First-principles data

HSE06 predicts that BiAs₃O₆ in P1̄, triclinic has a calculated least direct gap of 4.34 eV. HSE06 gives MgZn2BeTe4 in I-42m a calculated least direct gap of 2.75 eV. HSE06 predicts that LaV3O9 in P21/m has a calculated least direct gap of 4.22 eV. HSE06 gives Al₂VO₅ in Cmcm, orthorhombic a calculated least direct gap of 2.27 eV, a density of 3.85 g/cm³ and an energy above competing phases of 27 meV/atom.